Calculated properties

## (10-2) MgSbF<sub>5</sub> surface (space group No. 14)
r²SCAN results
surface energy: 0.32 J/m²

## chalcopyrite ZnGeAs2 (space group I-42d)
strained cells' levels (r2SCAN, without spin-orbit coupling) results
electrons' deformation potential: 8.0 eV

## C-type Lu<sub>2</sub>O<sub>3</sub>
an optimally tuned hybrid (PBE-based) results
tuned share of exact exchange at short range: 28.6 %
spread of the Wannier function that it's tuned on: 1.14 Å²

## Mg<sub>2</sub>HgF<sub>6</sub> (space group No. 136)
r²SCAN results
shear modulus: 30 GPa
Young's modulus: 82 GPa

## cubic Laves phase SrPt<sub>2</sub>
r2SCAN, from the Fermi surface results
mean plasma frequency: 4.44 eV

## CuMg<sub>2</sub>GaS<sub>4</sub> (space group No. 121)
B3LYP results
formation energy: -1.25 eV per atom

## Ca<sub>6</sub>Fe<sub>7</sub>V<sub>3</sub>O<sub>24</sub> (space group No. 220)
r2SCAN+U results
shear modulus: 60 GPa
Young's modulus: 155 GPa

## Hf2ZrIrN (space group Cmcm)
r²SCAN results
formation energy: -1.30 eV per atom

## NbCuGe (space group Pnma), (101) surface
r²SCAN results
work function: 4.83 eV

## beta-LiGaO<sub>2</sub>
G0W0 with the Bethe-Salpeter equation (from r2SCAN) results
theoretical optical gap by G0W0 and the Bethe-Salpeter equation: 5.72 eV
energy of the lowest direct exciton by G0W0 and the Bethe-Salpeter equation: 5.72 eV
theoretical binding energy of the exciton that the optical gap counts: 0.48 eV
lab value: band gap = 5.6 eV (orthorhombic)

## CuPt-ordered Ga<sub>2</sub>AsP
HSE results
formation energy: -0.47 eV per atom

## (0001) Sc<sub>2</sub>GeTe<sub>4</sub> surface (space group No. 166)
r2SCAN+rVV10 results
ionization energy: 5.66 eV

## Cd<sub>2</sub>FeSbO<sub>6</sub> (space group No. 146)
r²SCAN results
free path beyond which half of the heat is carried at 300 K by the Boltzmann equation in r2SCAN: 63.0 nm
share of the heat-carrying phonons' scattering that is by four-phonon collisions at 300 K by the Boltzmann equation in r2SCAN: 7.2 %

## Sb2Se2S (space group Pnma)
r2SCAN+rVV10 results
density: 5.45 g/cm³
energy above competing phases: 5 meV/atom
cohesive energy: 3.09 eV/atom

## FeAsTe (space group No. 14), temperature: 300, mass of: Fe, mass: 101.1
Boltzmann equation in the hybrid HSE06, with Fe's mass set to 101.1 results
share of the lattice thermal conductivity that is tunnelling between modes at 300 K by the Boltzmann equation in HSE06, with one element's mass changed: 0.42 %
share of the heat-carrying phonons' scattering that is by four-phonon collisions at 300 K by the Boltzmann equation in HSE06, with one element's mass changed: 3.4 %
free path beyond which half of the heat is carried at 300 K by the Boltzmann equation in HSE06, with one element's mass changed: 72.3 nm
lattice thermal conductivity along a at 300 K by the Boltzmann equation in HSE06, with one element's mass changed: 22.58 W/(m K)
lattice thermal conductivity along b at 300 K by the Boltzmann equation in HSE06, with one element's mass changed: 24.20 W/(m K)
lattice thermal conductivity along c at 300 K by the Boltzmann equation in HSE06, with one element's mass changed: 25.05 W/(m K)

## LiCl (space group P63mc)
Kwant, on bands from HSE06 with spin-orbit coupling results
remark: or more
tunnelling resistance at zero bias: 5 log₁₀ of Ω cm²

## AgAlSnS<sub>4</sub> (space group No. 74)
r2SCAN+rVV10 results
magnetic moment: 0.00 μB per atom

## GaSiO<sub>3</sub> (space group No. 4)
GGA-PBEsol results
magnetic moment: 0.00 μB per atom

## Ga<sub>5</sub>Ge (space group No. 65)
r²SCAN results
density: 6.44 g/cm³
energy above competing phases: 202 meV/atom
cohesive energy: 2.81 eV/atom
states at Fermi level: 0.36 per eV per atom

## YScO<sub>3</sub> (space group No. 73)
HSE06, with r2SCAN's spin-orbit correction results
theoretical band gap in the photodiode: 5.61 eV

## TiGe<sub>2</sub>O<sub>6</sub> (space group No. 15)
Boltzmann equation in r2SCAN results
share of the lattice thermal conductivity that is tunnelling between modes at 300 K by the Boltzmann equation in r2SCAN: 13.75 %
ratio of the best direction's lattice thermal conductivity to the worst's at 300 K by the Boltzmann equation in r2SCAN: 1.96
lattice thermal conductivity in its worst direction at 300 K by the Boltzmann equation in r2SCAN: 2.48 W/(m K)
mean width of the phonons, as a share of their frequency, in r2SCAN at 300 K: 2.7 %
mean lattice thermal conductivity at 300 K by the Boltzmann equation in r2SCAN: 3.36 W/(m K)

## LiPN2 (space group I-42d)
r²SCAN results
lattice thermal conductivity along a at 300 K by the Boltzmann equation in r2SCAN: 42.33 W/(m K)
lattice thermal conductivity along b at 300 K by the Boltzmann equation in r2SCAN: 42.33 W/(m K)
lattice thermal conductivity along c at 300 K by the Boltzmann equation in r2SCAN: 46.88 W/(m K)
free path beyond which half of the heat is carried at 300 K by the Boltzmann equation in r2SCAN: 65.9 nm
mean lattice thermal conductivity with one isotope of each element at 300 K by the Boltzmann equation in r2SCAN: 45.90 W/(m K)
share of the heat-carrying phonons' scattering that is by four-phonon collisions at 300 K by the Boltzmann equation in r2SCAN: 3.8 %

## NbMoC (space group No. 43)
r²SCAN results
bulk modulus: 273 GPa

## CuInGeS<sub>4</sub> (space group No. 82)
r2SCAN+rVV10 results
shear modulus: 23 GPa
Young's modulus: 59 GPa

## Cu<sub>2</sub>ZnGeTe<sub>2</sub>Se<sub>2</sub> (space group No. 5), temperature: 300, mass of: Zn, mass: 112.4
Boltzmann equation in r2SCAN+rVV10, with Zn's mass set to 112.4 results
share of the lattice thermal conductivity that is tunnelling between modes at 300 K by the Boltzmann equation in r2SCAN, with one element's mass changed: 1.32 %
share of the heat-carrying phonons' scattering that is by four-phonon collisions at 300 K by the Boltzmann equation in r2SCAN, with one element's mass changed: 13.3 %
free path beyond which half of the heat is carried at 300 K by the Boltzmann equation in r2SCAN, with one element's mass changed: 147.6 nm
lattice thermal conductivity along a at 300 K by the Boltzmann equation in r2SCAN, with one element's mass changed: 6.34 W/(m K)
lattice thermal conductivity along b at 300 K by the Boltzmann equation in r2SCAN, with one element's mass changed: 6.31 W/(m K)
lattice thermal conductivity along c at 300 K by the Boltzmann equation in r2SCAN, with one element's mass changed: 6.59 W/(m K)

## HfTiO4 (space group P21212), temperature: 300, mass of: Ti, mass: 148.6
Boltzmann equation in r2SCAN, with Ti's mass set to 148.6 results
mean lattice thermal conductivity at 300 K by the Boltzmann equation in r2SCAN, with one element's mass changed: 4.81 W/(m K)
lattice thermal conductivity in its best direction at 300 K by the Boltzmann equation in r2SCAN, with one element's mass changed: 5.56 W/(m K)
lattice thermal conductivity in its worst direction at 300 K by the Boltzmann equation in r2SCAN, with one element's mass changed: 3.64 W/(m K)
ratio of the best direction's lattice thermal conductivity to the worst's at 300 K by the Boltzmann equation in r2SCAN, with one element's mass changed: 1.53
mean lattice thermal conductivity with one isotope of each element at 300 K by the Boltzmann equation in r2SCAN, with one element's mass changed: 4.83 W/(m K)
mean width of the phonons, as a share of their frequency, at 300 K by the Boltzmann equation in r2SCAN, with one element's mass changed: 2.89 %

## CsPaO<sub>3</sub> (space group No. 221), gap: own, wavelength: 589, thickness: 500
r2SCAN with independent particles and r2SCAN's gap, at 589 nm results
refractive index at 589 nm, if that lies below the direct gap: 2.25
birefringence at 589 nm, if that lies below the direct gap: 0.000

## GaS (space group R3m), temperature: 300, mass of: Ga, mass: 27.0
Boltzmann equation in r2SCAN+D4, with Ga's mass set to 27 results
share of the lattice thermal conductivity that is tunnelling between modes at 300 K by the Boltzmann equation in r2SCAN, with one element's mass changed: 0.10 %
share of the heat-carrying phonons' scattering that is by four-phonon collisions at 300 K by the Boltzmann equation in r2SCAN, with one element's mass changed: 9.6 %
free path beyond which half of the heat is carried at 300 K by the Boltzmann equation in r2SCAN, with one element's mass changed: 113.4 nm
lattice thermal conductivity along a at 300 K by the Boltzmann equation in r2SCAN, with one element's mass changed: 60.42 W/(m K)
lattice thermal conductivity along b at 300 K by the Boltzmann equation in r2SCAN, with one element's mass changed: 60.42 W/(m K)
lattice thermal conductivity along c at 300 K by the Boltzmann equation in r2SCAN, with one element's mass changed: 3.03 W/(m K)

## NaSn<sub>4</sub>Se<sub>8</sub> (space group No. 166)
G₀W₀@r2SCAN results
narrowing of the bands at the Fermi level by G0W0 from r2SCAN: -4 %
occupied bandwidth by G0W0 from r2SCAN: 1.00 eV
quasiparticle weight Z at the Fermi level by G0W0 from r2SCAN: 0.628

## TiPt<sub>2</sub> (space group No. 71)
r²SCAN results
volume: 15.2 Å³ per atom

## Mn3O4 (space group I41/amd)
r²SCAN results
shear modulus: 48 GPa
Young's modulus: 130 GPa

## Mg<sub>2</sub>B<sub>2</sub>O<sub>5</sub> (space group No. 14)
r²SCAN results
magnetic moment: 0.00 μB per atom